Formula, Symmetry, Method, Remark, Ca3SbBr3–Cd3SbBr3 mixing energy (Pm-3m endmembers as reference) [meV atom⁻¹]
Ca2CdSbBr3, P4/mmm, DFT-LDA, doubtful: the cell and its end members may not have kept one structure, -3.818